Calculated properties

With r²SCAN, we obtain for LiCuGa2Se4 (space group I-4, No. 82) a density of 4.863 g/cm^3, an average nearest-neighbor distance ⟨dNN⟩ of 2.432 Å, an a-axis length of 5.699 Å, a cell parameter along the c axis of 11.06 Å and a mean distance d_avg of the 4 nearest atoms from the Li site of 2.498 Å.